Q: What does r2SCAN+rVV10 give for one Ar atom in amorphous SiO2 (at one cell's bottleneck, in a ring of 7 Si and 7 O atoms, centred 2.08 Å from the nearest atom of the undisturbed glass, closest contact Ar to O 2.70 Å) (remark: a learned potential made the glass)?
A: The hop length is 5.0 Å, the maximum net displacement of a glass atom in the jump over the barrier is 0.5 Å, the migration energy Em for that individual jump from its shallower side, computed with coarser settings is 0.78 eV and the single-hop migration barrier from the deeper site (coarser settings) is 1.02 eV.

Task: estimate the r2SCAN+rVV10 result for one triplet O2 molecule in amorphous Si4O5N2 (at one cell's bottleneck, in a ring of 7 Si, 2 N and 5 O atoms, centred 2.02 Å from the nearest atom of the undisturbed glass, closest contact O to N 2.32 Å) (remark: a learned potential made the glass; the search can miss sites where the gas takes an electron or reacts).
Answer: hop length 6.9 Å, maximum net displacement of a glass atom in the jump over the barrier 0.1 Å, migration energy Em for that individual jump from its shallower side, computed with coarser settings 1.83 eV and single-hop migration barrier from the deeper site (coarser settings) 2.29 eV

Task: estimate the r2SCAN+rVV10 result for one H2 molecule in porous OSG (SiCOH) with CH3/Si = 2/3 (Si27C18O45H54 cell) (at one cell's bottleneck, centred 2.56 Å from the nearest atom of the undisturbed glass, closest contact H to H 2.64 Å) (remark: the glass is a bond-switching model).
Answer: hop length 2.7 Å, maximum net displacement of a glass atom in the jump over the barrier 0.1 Å, migration energy Em for that individual jump from its shallower side, computed with coarser settings 0.02 eV and single-hop migration barrier from the deeper site (coarser settings) 0.03 eV

Task: estimate the r2SCAN+rVV10 result for one N2 molecule in borophosphosilicate glass with three B and two P to 14 Si (modelled as Si28B6P4O75) (at one cell's bottleneck, in a ring of 5 Si, 2 B and 7 O atoms, centred 1.97 Å from the nearest atom of the undisturbed glass, closest contact N to B 2.59 Å) (remark: the glass is a bond-switching model).
Answer: hop length 9.5 Å, maximum net displacement of a glass atom in the jump over the barrier 0.2 Å, migration energy Em for that individual jump from its shallower side, computed with coarser settings 1.01 eV and single-hop migration barrier from the deeper site (coarser settings) 1.04 eV

Q: What does r2SCAN+rVV10 give for one Ne atom in ZrO2 (amorphous) (at one cell's bottleneck, in a ring of 4 Zr and 4 O atoms, centred 1.53 Å from the nearest atom of the undisturbed glass, closest contact Ne to O 2.11 Å) (remark: a learned potential made the glass)?
A: The hop length is 5.8 Å, the maximum net displacement of a glass atom in the jump over the barrier is 0.3 Å, the migration energy Em for that individual jump from its shallower side, computed with coarser settings is 2.23 eV and the single-hop migration barrier from the deeper site (coarser settings) is 2.42 eV.

Q: What does r2SCAN+rVV10 give for one N2 molecule in Si30C10O55H30 supercell representing OSG (SiCOH) with 1 terminal methyl per 3 Si (at one cell's bottleneck, centred 1.34 Å from the nearest atom of the undisturbed glass, closest contact N to H 2.47 Å) (remark: the glass is a bond-switching model)?
A: The hop length is 5.3 Å, the maximum net displacement of a glass atom in the jump over the barrier is 1.1 Å, the migration energy Em for that individual jump from its shallower side, computed with coarser settings is 0.06 eV and the single-hop migration barrier from the deeper site (coarser settings) is 0.68 eV.

Q: What does r2SCAN+rVV10 give for one He atom in HfSiO4 (amorphous) (at one cell's bottleneck, in a ring of 3 Hf, 4 Si and 7 O atoms, centred 1.92 Å from the nearest atom of the undisturbed glass, closest contact He to O 2.16 Å) (remark: a learned potential made the glass)?
A: The hop length is 4.6 Å, the maximum net displacement of a glass atom in the jump over the barrier is 0.1 Å, the migration energy Em for that individual jump from its shallower side, computed with coarser settings is 0.61 eV and the single-hop migration barrier from the deeper site (coarser settings) is 0.75 eV.

Q: What does r2SCAN+rVV10 give for one Ar atom in BSG (Si30B8O72, B:Si = 4:15) (at one cell's bottleneck, in a ring of 7 Si, 1 B and 8 O atoms, centred 1.94 Å from the nearest atom of the undisturbed glass, closest contact Ar to O 2.65 Å) (remark: the glass is a bond-switching model)?
A: The hop length is 5.2 Å, the maximum net displacement of a glass atom in the jump over the barrier is 0.3 Å, the migration energy Em for that individual jump from its shallower side, computed with coarser settings is 1.06 eV and the single-hop migration barrier from the deeper site (coarser settings) is 1.49 eV.

Q: What does r2SCAN+rVV10 give for one CO2 molecule in a-SiC:H with 42 at.% H (modeled as Si40C44H60) (at one cell's bottleneck, centred 1.45 Å from the nearest atom of the undisturbed glass, closest contact O to H 2.07 Å) (remark: the glass is a bond-switching model; for the intact gas, which may also react with the glass; the barrier is only a lower bound for its path)?
A: The hop length is 1.2 Å, the maximum net displacement of a glass atom in the jump over the barrier is 2.0 Å, the migration energy Em for that individual jump from its shallower side, computed with coarser settings is 0.07 eV and the single-hop migration barrier from the deeper site (coarser settings) is 0.19 eV.

Q: What does r2SCAN+rVV10 give for one N2 molecule in fluorosilicate glass (SiOF) with 7% F (modelled as Si36F8O68) (at one cell's bottleneck, centred 2.49 Å from the nearest atom of the undisturbed glass, closest contact N to F 2.69 Å) (remark: the glass is a bond-switching model)?
A: The hop length is 3.8 Å, the maximum net displacement of a glass atom in the jump over the barrier is 0.7 Å, the migration energy Em for that individual jump from its shallower side, computed with coarser settings is 0.10 eV and the single-hop migration barrier from the deeper site (coarser settings) is 0.23 eV.

Task: estimate the r2SCAN+rVV10 result for one He atom in amorphous SiBCN containing 8 atomic percent hydrogen (modeled as Si28B24N54C8H10) (at one cell's bottleneck, in a ring of 8 Si, 3 B and 11 N atoms, centred 1.95 Å from the nearest atom of the undisturbed glass, closest contact He to H 1.99 Å) (remark: the glass is a bond-switching model).
Answer: hop length 5.5 Å, maximum net displacement of a glass atom in the jump over the barrier 0.0 Å, migration energy Em for that individual jump from its shallower side, computed with coarser settings 0.25 eV and single-hop migration barrier from the deeper site (coarser settings) 0.29 eV

Q: What does r2SCAN+rVV10 give for one Kr atom in glassy phosphosilicate network of composition Si32P4O74 with 0.125 P atoms per Si (at one cell's bottleneck, in a ring of 9 Si and 9 O atoms, centred 1.37 Å from the nearest atom of the undisturbed glass, closest contact Kr to O 2.73 Å) (remark: the glass is a bond-switching model)?
A: The hop length is 3.6 Å, the maximum net displacement of a glass atom in the jump over the barrier is 1.8 Å, the migration energy Em for that individual jump from its shallower side, computed with coarser settings is 0.32 eV and the single-hop migration barrier from the deeper site (coarser settings) is 0.96 eV.

Q: What does r2SCAN+rVV10 give for one CH4 molecule in hydrogenated amorphous silicon carbonitride (SiCN:H) with 21% H (modelled as Si46N32C26H28) (at one cell's bottleneck, in a ring of 10 Si, 4 C and 6 N atoms, centred 1.18 Å from the nearest atom of the undisturbed glass, closest contact H to H 1.65 Å) (remark: the glass is a bond-switching model; for the intact gas, which may also react with the glass)?
A: The hop length is 6.5 Å, the maximum net displacement of a glass atom in the jump over the barrier is 0.5 Å, the migration energy Em for that individual jump from its shallower side, computed with coarser settings is 1.94 eV and the single-hop migration barrier from the deeper site (coarser settings) is 2.72 eV.

Q: What does r2SCAN+rVV10 give for one HF molecule in hydrogenated a-SiCN containing 39 atom % H (Si36N22C28H54 supercell) (at one cell's bottleneck, centred 2.02 Å from the nearest atom of the undisturbed glass, closest contact H to H 1.86 Å) (remark: the glass is a bond-switching model; for the intact gas, which may also react with the glass; a lower path may be missing)?
A: The hop length is 3.1 Å, the maximum net displacement of a glass atom in the jump over the barrier is 0.4 Å, the migration energy Em for that individual jump from its shallower side, computed with coarser settings is 0.06 eV and the single-hop migration barrier from the deeper site (coarser settings) is 0.23 eV.

Q: What does r2SCAN+rVV10 give for one Ne atom in amorphous AlN (at one cell's bottleneck, in a ring of 5 Al and 5 N atoms, centred 1.32 Å from the nearest atom of the undisturbed glass, closest contact Ne to N 2.22 Å) (remark: a learned potential made the glass; bonds of the glass change)?
A: The hop length is 2.4 Å, the maximum net displacement of a glass atom in the jump over the barrier is 0.9 Å, the migration energy Em for that individual jump from its shallower side, computed with coarser settings is 0.37 eV and the single-hop migration barrier from the deeper site (coarser settings) is 1.00 eV.

Task: estimate the r2SCAN+rVV10 result for one Ne atom in amorphous SiOCN with 11% H (modelled as Si40O40N18C10H14) (at one cell's bottleneck, in a ring of 9 Si, 6 N and 3 O atoms, centred 1.61 Å from the nearest atom of the undisturbed glass, closest contact Ne to H 1.99 Å) (remark: the glass is a bond-switching model).
Answer: hop length 5.2 Å, maximum net displacement of a glass atom in the jump over the barrier 0.0 Å, migration energy Em for that individual jump from its shallower side, computed with coarser settings 0.40 eV and single-hop migration barrier from the deeper site (coarser settings) 0.44 eV

Q: What does r2SCAN+rVV10 give for one He atom in Al2O3 (amorphous) (at one cell's bottleneck, in a ring of 4 Al and 4 O atoms, centred 1.91 Å from the nearest atom of the undisturbed glass, closest contact He to O 2.05 Å) (remark: a learned potential made the glass)?
A: The hop length is 3.8 Å, the maximum net displacement of a glass atom in the jump over the barrier is 0.1 Å, the migration energy Em for that individual jump from its shallower side, computed with coarser settings is 0.95 eV and the single-hop migration barrier from the deeper site (coarser settings) is 1.02 eV.

Q: What does r2SCAN+rVV10 give for one He atom in amorphous TiO2 (at one cell's bottleneck, in a ring of 6 Ti and 6 O atoms, centred 1.34 Å from the nearest atom of the undisturbed glass, closest contact He to O 2.02 Å) (remark: a learned potential made the glass; bonds of the glass change)?
A: The hop length is 2.1 Å, the maximum net displacement of a glass atom in the jump over the barrier is 0.3 Å, the migration energy Em for that individual jump from its shallower side, computed with coarser settings is 0.06 eV and the single-hop migration barrier from the deeper site (coarser settings) is 0.20 eV.

Task: estimate the r2SCAN+rVV10 result for one Ne atom in amorphous Si-O-C network in which 9% of the atoms are C and none are H (model stoichiometry Si42C10O64) (at one cell's bottleneck, in a ring of 7 Si and 7 O atoms, centred 2.28 Å from the nearest atom of the undisturbed glass, closest contact Ne to O 2.43 Å) (remark: the glass is a bond-switching model).
Answer: hop length 5.8 Å, maximum net displacement of a glass atom in the jump over the barrier 0.0 Å, migration energy Em for that individual jump from its shallower side, computed with coarser settings 0.31 eV and single-hop migration barrier from the deeper site (coarser settings) 0.31 eV

Q: What does r2SCAN+rVV10 give for one H2O molecule in a-C:H with 36 at.% H (modeled as C96H54) (at one cell's bottleneck, in a ring of 26 C atoms, centred 1.39 Å from the nearest atom of the undisturbed glass, closest contact H to H 1.83 Å) (remark: the glass is a bond-switching model; for the intact gas, which may also react with the glass)?
A: The hop length is 7.2 Å, the maximum net displacement of a glass atom in the jump over the barrier is 0.2 Å, the migration energy Em for that individual jump from its shallower side, computed with coarser settings is 1.86 eV and the single-hop migration barrier from the deeper site (coarser settings) is 1.94 eV.

Task: estimate the r2SCAN+rVV10 result for one Kr atom in amorphous Si3N4 (at one cell's bottleneck, in a ring of 5 Si and 5 N atoms, centred 1.85 Å from the nearest atom of the undisturbed glass, closest contact Kr to Si 2.23 Å) (remark: a learned potential made the glass; bonds of the glass change; a lower path may be missing).
Answer: hop length 2.4 Å, maximum net displacement of a glass atom in the jump over the barrier 1.2 Å, migration energy Em for that individual jump from its shallower side, computed with coarser settings 0.56 eV and single-hop migration barrier from the deeper site (coarser settings) 3.35 eV

Q: What does r2SCAN+rVV10 give for one Cl2 molecule in organosilicate glass (SiCOH) with CH2 as a quarter of its bridges (modelled as Si32C16O48H32) (at one cell's bottleneck, in a ring of 8 Si, 1 C and 7 O atoms, centred 1.9 Å from the nearest atom of the undisturbed glass, closest contact Cl to H 2.37 Å) (remark: the glass is a bond-switching model; for the intact gas, which may also react with the glass; one of the path's saddles is unconfirmed, so the barrier may be too low)?
A: The hop length is 2.5 Å, the maximum net displacement of a glass atom in the jump over the barrier is 1.0 Å, the migration energy Em for that individual jump from its shallower side, computed with coarser settings is 0.01 eV and the single-hop migration barrier from the deeper site (coarser settings) is 0.98 eV.

Task: estimate the r2SCAN+rVV10 result for one Ar atom in low-k organosilicate glass (SiCOH) with a 1:1 CH3:Si ratio (Si22C22O33H66 supercell) (at one cell's bottleneck, centred 1.66 Å from the nearest atom of the undisturbed glass, closest contact Ar to H 2.53 Å) (remark: the glass is a bond-switching model; the gas only turns or shifts at the saddle; one of the path's saddles is unconfirmed, so the barrier may be too low).
Answer: hop length 0.0 Å, maximum net displacement of a glass atom in the jump over the barrier 1.8 Å, migration energy Em for that individual jump from its shallower side, computed with coarser settings 0.09 eV and single-hop migration barrier from the deeper site (coarser settings) 0.09 eV

Q: What does r2SCAN+rVV10 give for one He atom in Al2SiO5 (amorphous) (at one cell's bottleneck, in a ring of 4 Al, 2 Si and 6 O atoms, centred 1.73 Å from the nearest atom of the undisturbed glass, closest contact He to O 2.11 Å) (remark: a learned potential made the glass)?
A: The hop length is 5.8 Å, the maximum net displacement of a glass atom in the jump over the barrier is 0.3 Å, the migration energy Em for that individual jump from its shallower side, computed with coarser settings is 0.18 eV and the single-hop migration barrier from the deeper site (coarser settings) is 0.71 eV.

Q: What does r2SCAN+rVV10 give for one CO2 molecule in amorphous SiO2 with one OH group per six Si atoms (Si36O75H6 model) (at one cell's bottleneck, in a ring of 10 Si and 10 O atoms, centred 1.91 Å from the nearest atom of the undisturbed glass, closest contact O to H 2.18 Å) (remark: the glass is a bond-switching model)?
A: The hop length is 1.4 Å, the maximum net displacement of a glass atom in the jump over the barrier is 0.5 Å, the migration energy Em for that individual jump from its shallower side, computed with coarser settings is 0.10 eV and the single-hop migration barrier from the deeper site (coarser settings) is 0.21 eV.